## LiLa2AuO2Te2 [P-4m2]
HISS results
bulk modulus: 67 GPa

## Cs3Ag2Cl2Br3 [I4/mmm], -1% uniaxial strain along [110]
r²SCAN results
energy relative to the unstrained cell: 0.401 meV/atom
uniaxial stress, positive in tension: -0.348 GPa

## LaRhSn3 [I4mm]
r²SCAN results
volume: 25.1 Å³ per atom

## calcium scandate [P2$_{1}$/m, #11]
r²SCAN results
remark: doubtful
hole mass (harmonic mean over directions): 1.312 m_e

## CaMgLuWO6 [Cm]
r²SCAN results
formation energy: -2.90 eV per atom

## ZnAt2 [I-42d]
r²SCAN results
hole mass (harmonic mean over directions): 0.518 m_e

## enargite Cu$_{3}$AsS$_{4}$, +1% equibiaxial strain in (100)
LDA results
density of states within about 0.4 eV of the Fermi level: 0.192 states/eV per atom

## Ga3 Hf2 Zr1 [Cmmm, #65]
r²SCAN results
lattice constant a: 4.246 Å
lattice constant b: 12.77 Å
lattice constant c: 4.040 Å
density: 9.966 g/cm³
mean distance to the nearest neighbour: 2.919 Å
shortest distance from Zr to its first shell of neighbours: 2.930 Å

## Cd2 P3 Sb1 Sn2 [C2, #5]
PBEsol results
elastic Debye temperature: 247.2 K

## Hf2Zr3Rh [R-3m]
r²SCAN results
density of states within about 0.2 eV of the Fermi level: 1.130 states/eV per atom
Drude plasma energy (mean over directions): 3.385 eV
Drude plasma energy (in the basal plane): 2.999 eV
Drude plasma energy (along c): 4.048 eV
resistivity times mean free path, ρλ (mean over directions): 14.55 10⁻¹⁶ Ω m²
resistivity times mean free path, ρλ (in the basal plane): 17.82 10⁻¹⁶ Ω m²

## Cd4Zn4S7Se [P3m1]
LDA results
volume: 21.6 Å³ per atom

## Ga3BN2As2 [Cm]
PET-MAD-S 1.6 (machine-learned potential) results
volume: 14.6 Å³ per atom